Computed values

rhombohedral Al4C3 (R-3m) by r2SCAN+rVV10 → mass per unit volume 2.99 g/cm^3, decomposition energy ΔEd (compound minus competing phases) -225 meV atom⁻¹, cohesive energy (E_coh) 5.67 eV per atom [measured: density = 3 g/cm³ (X-ray density, X-ray diffraction)]
Na2CoGeO4 (Pmn21) by r2SCAN+U → maximum local magnetic moment 2.49 μ_B, volume magnetization μ0M 0.00 T, E(lowest non-FM order) − E(FM) -1 meV per magnetic atom [measured: Na2CoGeO4 (phase not stated): ordered moment = 3 μB (for Co, 1.2 K)]